Calculated properties

crystal  symmetry  case  method  remark  result  lab value
Sc$_{6}$YInO$_{12}$  R$\bar{3}$, No. 148  -  MACE-MPA-0 (machine-learned potential)  without LO-TO splitting  highest zone-center phonon frequency 608 cm-1  -
calcium peroxide (CaO$_{2}$)  Immm, No. 71  -  r2SCAN  -  lattice constant a 3.996 Å; lattice constant b 4.177 Å; lattice constant c 4.564 Å; density 3.142 g/cm³; mean distance to the nearest neighbour 1.794 Å  CaO2 (I4/mmm): density = 3.23 g/cm³
NbCuCo$_{4}$  F$\bar{4}$3m, No. 216  -  PBEsol  without LO-TO splitting  highest zone-center phonon frequency 426 cm-1  -
CdZn$_{4}$S$_{4}$Te  R3m, No. 160  -  r2SCAN+rVV10  -  formation energy -0.83 eV/atom  -
TaWAl  Fmm2, No. 42  -  HSE06  -  formation energy -0.13 eV/atom  -
strontium orthogermanate (Sr$_{2}$GeO$_{4}$)  I4/mmm, No. 139  +2% biaxial strain parallel to (001)  PBEsol+D3(BJ)-ATM  -  energy relative to the unstrained cell 7.401 meV/atom; mean in-plane stress, positive in tension 4.501 GPa  -
B$_{3}$AlN$_{3}$As  Amm2, No. 38  1.5 GPa  PBEsol  -  calculated band gap 0.00 eV  -
MoAlSi  Fdd2, No. 43  lattice fixed to that of TaAlSi  r2SCAN  -  electron-phonon coupling constant λ 0.452; electrons' mean free path at 300 K 3.806 nm  -
Be$_{2}$Br$_{3}$I  Cm, No. 8  -  r2SCAN  -  calculated smallest direct gap 5.682 eV  -
CdY3N  Pm-3m  -  r2SCAN  -  lowest optical phonon at the zone centre (negative if imaginary) 100.3 cm⁻¹  -
HfZrPdZn  P4mm  -  PBEsol  -  bulk modulus 135 GPa  -
La6Sn3O2  I4/mmm  -  HSE06  -  calculated band gap 0.00 eV  -
In3AlN3As  Pmm2  -  revTPSS  doubtful: it includes the strain energy of another functional's geometry  formation energy -0.04 eV/atom  -
Au$_{2}$In$_{3}$  P$\bar{3}$m1, No. 164  -  PBEsol  -  lowest optical phonon at the zone centre (negative if imaginary) 44.72 cm⁻¹; resistivity from phonons at 300 K (in the basal plane) 15.16 μΩ cm; resistivity from phonons at 300 K (along c) 18.63 μΩ cm; electron-phonon coupling constant λ 0.768; electrons' mean free path at 300 K 7.198 nm  -
In2AlN2P  P3m1  -  r2SCAN+SOC  -  density of states within about 0.4 eV of the Fermi level 0.050 states/eV per atom  -
K$_{2}$CuBr  Cmcm, No. 63  -  PBEsol  -  volume 34.2 Å³/atom  -